Calculated properties

[rSCAN] Au3SSe3Ta (R3m) (remark: doubtful: it includes the strain energy of another functional's geometry): alloy formation enthalpy from the P-43m parent compounds Au3TaSe4 and Au3TaS4 = -3.607 meV per atom
[rSCAN] Au3S2Se2Ta (Cmm2) (remark: doubtful: it includes the strain energy of another functional's geometry): alloy formation enthalpy from the P-43m parent compounds Au3TaSe4 and Au3TaS4 = -4.678 meV per atom